Simulation summary

[RPBE//rev-vdW-DF2] O-precovered Mo(110) (10.7 O per nm²) with adsorbed BH₃, 1.12 nm² of surface per periodic cell (remark: the same calculation in rev-vdW-DF2 missed its lab check on clean surfaces; the layer rearranges into a higher form than its reference, and a lower one may exist; the layer has a lower arrangement that the search missed): surface binding energy of the adsorbate, Eb (negative if bound) = -1.64 eV, shift in adsorption energy vs. the clean surface (positive if weaker) = 0.80 eV
[r2SCAN+rVV10//rev-vdW-DF2] O-precovered Ru(0001) (9.8 O per nm²) with adsorbed CH₃CH₂OH, 1.02 nm² of surface per periodic cell (remark: the same calculation in rev-vdW-DF2 missed its lab check on clean surfaces): surface binding energy of the adsorbate, Eb (negative if bound) = -1.43 eV, shift in adsorption energy vs. the clean surface (positive if weaker) = -0.41 eV